Simulation summary

hydroxylated α-cristobalite SiO₂(101) (single silanols, 4.9 OH/nm²), band of the rock of CH3 bonded to Hf (the lower in wavenumber of 2 such; one mode per cell) at the reacting site after the step O-H* + HfCp2Me2 → O-Hf(C5H5)2Me* + CH4, 1.6 nm² cell
functional: rev-vdW-DF2
remark: not checked against measurements; the product may have lower forms; less sure, as it couples to atoms that were held
infrared intensity (per cell, field normal to the surface): 4.6 km/mol

amorphous InGaZnO₄ with 6.9 OH/nm², band of the bend of OH bonded to Ga (mixed with the bend of OH bonded to two Zn; one mode per cell) at the reacting site before the step O-SiH2(NEt2)* + H2O → O-SiH2(OH)* + HNEt2 (earlier: SiH2(NEt2)2 binds at O-H and loses NEt2 as HNEt2), 1.2 nm² cell
functional: GGA-PBEsol
remark: not checked against measurements; one small patch, and a learned potential made the glass
infrared intensity (per cell, field normal to the surface): 4.0 km/mol

β-Si₃N₄(0001) functionalized with NH₂ at 6.0/nm² and NH at 6.0/nm², band of the free N-H stretch of hydrogen-bonded NH2 bonded to Hf and Si (the lower in wavenumber of 2 such; one mode per cell) at the reacting site after the step N-HfCl(NH2)2* + NH3 → N-Hf(NH2)3* + HCl (earlier: HfCl4 binds at N-H and loses Cl as HCl, then NH3 replaces the grafted group's Cl with NH2, releasing HCl (twice)), 1.5 nm² cell
functional: r²SCAN+rVV10
remark: not checked against measurements; the product may have lower forms
infrared intensity (per cell, field normal to the surface): 3.9 km/mol

otherwise Cl-terminated Si(001)-2×1, band of the Si-H stretch of SiH bonded to two Cl and Si (one mode per cell) at the reacting site after the step SiHCl3(g) → SiHCl2* + Cl* (at the two atoms of one dimer (bare Si and bare Si)), 2.4 nm² cell
functional: GGA-PBEsol
remark: not checked against measurements; the product may have lower forms
infrared intensity (per cell, field normal to the surface): 0.1 km/mol

clean Ru(0001), band of the C-H stretch of CH3 bonded to C (the higher in wavenumber of 2 such; 2 modes per cell) at the reacting site after the step SiH3(NiPr2) → SiH3* + NiPr2*, 1.0 nm² cell
functional: rev-vdW-DF2
remark: not checked against measurements; the product may have lower forms
infrared intensity (per cell, field normal to the surface): 25 km/mol

clean Mo(110), band of the Mo-C stretch of C bonded to three Mo, O and W (the lower in wavenumber of 2 such; one mode per cell) at the reacting site after the step W(CO)6 → W(CO)5* + CO*, 1.1 nm² cell
functional: GGA-PBEsol
remark: not checked against measurements; the product may have lower forms
infrared intensity (per cell, field normal to the surface): 0.9 km/mol